DFT results

Within ωB97M-V//ωB97X-D3(BJ), the gas-phase dissociative electron attachment e⁻ + RhMeCl2 → RhMeCl + Cl⁻ (remark: not checked against measurements; a ground state's spin is unsure) is found to have a thermochemical threshold energy at 0 K of -0.73 eV.
the dissociative (e,2e) reaction of gas-phase HOF leading to neutral OH and the F⁺ ion was studied in CCSD(T)//ωB97X-D3(BJ) (remark: not checked against measurements), where its thermochemical threshold energy at 0 K equals 19.32 eV.
Within PBE0-D3(BJ)//ωB97X-D3(BJ), the gas-phase dissociative ionization e⁻ + GeMe2I2 → GeMeI2 + CH3⁺ + 2 e⁻ (remark: not checked against measurements) is found to have a thermochemical threshold energy at 0 K of 13.08 eV.
Within B2GP-PLYP-D3(BJ)//ωB97X-D3(BJ), the gas-phase ion-pair formation e⁻ + Ga(NH2)2 → Ga(NH2)⁺ + NH2⁻ + e⁻ (remark: not checked against measurements) is found to have a thermochemical threshold energy at 0 K of 9.50 eV.